Simulation summary

zirconium(IV) carbide (ZrC) (space group Fm-3m), Os diffusion by exchange with a vacancy, Zr-site substitutional–vacancy pair, vacancy also on the Zr site by r2SCAN (remark: not checked against measurements) → solute–vacancy binding energy (positive = attractive) 1.83 eV